1. MoSi2-type Au2Al (space group I4/mmm), (001) surface, 8.7 Å film: DFT (PBE) (remark: doubtful: it includes the strain energy of another functional's geometry) E_surf 1.06 J/m^2
2. orthorhombic ordered Mg0.25Cd0.25Zn0.5O (space group Amm2, No. 38): DFT (PBE) lattice parameter a 3.349 Å, b 7.975 Å, lattice parameter c 8.352 Å